Simulation summary

[DFT-r2SCAN] double perovskite Ba₂ScOsO₆: enthalpy of formation = -2.80 eV/atom
[DFT-r2SCAN] Li4MgAs2 (space group R-3m): enthalpy of formation = -0.79 eV/atom
[DFT-r2SCAN] orthorhombic CsTlAl₂O₄ (space group No. 26): enthalpy of formation = -2.55 eV/atom
[DFT-PBE] cubic MnNi₃H (space group No. 221): enthalpy of formation = -0.08 eV/atom
[DFT-r2SCAN] tetragonal Ti₅Si₃ (pentatitanium trisilicide) (space group No. 140): enthalpy of formation = -0.78 eV/atom; vs lab value: Ti5Si3 (P63/mcm): formation enthalpy -580 kJ/mol (298 K)
[DFT-r2SCAN] trigonal Tl₂MnPt₃S₆ (space group No. 164): enthalpy of formation = -0.62 eV/atom
[r2SCAN+rVV10] V2WO6 (space group P42/mnm): enthalpy of formation = -2.59 eV/atom
[DFT-r2SCAN] hexagonal LiScPb (space group No. 194): enthalpy of formation = -0.54 eV/atom
[DFT-PBE] Gd3S5 (space group P1): enthalpy of formation = -1.94 eV/atom
[DFT-r2SCAN] Pt2CuSi (space group Fm-3m): enthalpy of formation = -0.37 eV/atom
[r2SCAN+U] monoclinic Y₂NiCrO₆ (space group No. 14): enthalpy of formation = -2.88 eV/atom
[DFT-r2SCAN] Y2Mg4Ga2Si (space group Pm): enthalpy of formation = -0.45 eV/atom
[DFT-r2SCAN] trigonal Li₃YBi₂ (space group No. 164): enthalpy of formation = -0.81 eV/atom
[DFT-PBE] rhombohedral Cs₄HgAs₂ (space group No. 166): enthalpy of formation = -0.45 eV/atom
[r2SCAN+U] trigonal Na₃CrCl₆ (space group No. 163): enthalpy of formation = -1.82 eV/atom; vs lab value: formation enthalpy -415.7 kcal/mol
[DFT-r2SCAN] AlCrO2 (space group R-3m): enthalpy of formation = -2.43 eV/atom